DFT results

Crystal, Symmetry, Case, Functional, Remark, Result
4H-SiC, P63mc, "P on Si's site next to interstitial F, 4H polytype, charge +1, spin 1/2, on the quasi-cubic site of Si, about C1 symmetry, nucleus: Si with 4 C at 1.87 to 1.89 Å, 4.39 Å from the atom with the most spin", HSE06, this charge is never the stable one, Voronoi spin population of the atom 0.014 electrons; l = 0 projected spin population in the atom's PAW sphere 0.002 electrons; p-orbital spin population in the atom's PAW sphere 0.007 electrons; d contribution to the site's PAW-sphere spin magnetisation 0.002 electrons
HfO2, Pca21, "F on O's site next to Y on Hf's site, charge -1, spin 1/2, on the O site with 3 Hf at a mean 2.10 Å, about C1 symmetry, nucleus: Hf with 7 O at 2.06 to 2.22 Å, 3.38 Å from the atom with the most spin", PBEsol on HSE06 geometries, this charge is never the stable one; the electron may be partly the host's own, Voronoi spin population of the atom 0.025 electrons